DFT results

r2SCAN gives NiCo<sub>3</sub> (P6<sub>3</sub>/mmc) an average volume per atom of 11 A^3/atom. r2SCAN+rVV10 gives SnFeAs (P2<sub>1</sub>3) an average volume per atom of 20 A^3/atom.